crystal, space group, system, functional, electron band mass [m₀], lab value
cesium bromide, Fm-3m, fixed CsI cell, DFT (PBEsol), 0.41, -
MgZnSe2, P3m1, -, DFT (PBE), 0.13, -
Au2S, Pn-3m, -, rSCAN, 0.26, -
In2AlP2As, I-4m2, -, r2SCAN meta-GGA, 0.11, -
GeSi3, P3m1, -1% uniaxial strain along [0001], DFT (PBE), 0.28, -
zinc-blende cadmium sulphide, -, "(111)-plane biaxial strain: -2.25%, cell clamped out of plane", GLLB-SC, 0.17, "unstrained CdS (hexagonal, P63mc): electron mass 0.21 m_e"
tetragonal lithium indium oxide, -, (001) in-plane biaxial strain of +2%, DFT (PBEsol), 0.30, -
antifluorite Na2S, Fm-3m, at 2 GPa, DFT (PBEsol), 0.28, -
anti-CdCl2-type caesium oxide, -, under 1.5 GPa, DFT-LDA, 0.32, -
cubic boron arsenide, -, -, DFT (PBEsol), 0.29, -
GaAlP2, P3m1, -, DFT-LDA, 0.28, -
CsLuS2, R-3m, -, r2SCAN meta-GGA, 0.45, -